Calculations on an extra C atom in amorphous W64B20N16 (mean over cells) with r2SCAN on a learned potential's geometries (remark: an unconverged hop may be higher; a learned potential made the glass) yield a mean elementary jump distance along the easiest system-spanning path of 1.4 Å.